When a free-standing 0.69 nm thick (111) film of Al in Fm-3m (3 atomic layers, with 7.3 F atoms/nm² adsorbed in an ordered layer on the top face, 300 K, current along [10-1]) is calculated with PBEsol on rescaled r²SCAN geometries (remark: not checked against measurements; partly reconstructed from the ideal cut), the ballistic conductance per width is 13.9 G₀/nm, the ballistic conductance per cross-sectional area is 1.54 ×10¹⁵ S/m², the ratio to the bulk's ballistic conductance per area is 1.06, the ratio to the bulk's conductivity (at the same constant relaxation time) is 0.929 and the ratio to the clean film's ballistic conductance (along the same crystal direction) is 1.25.